Calculated properties

1. BeZn4Se3Te2 [Imm2, No. 44]: vdW-DF-cx (remark: doubtful: it includes the strain energy of another functional's geometry) E_form -0.53 eV per atom
2. ordered In0.5Ga2.5Te2 [Cm, No. 8]: r²SCAN E_form -0.19 eV per atom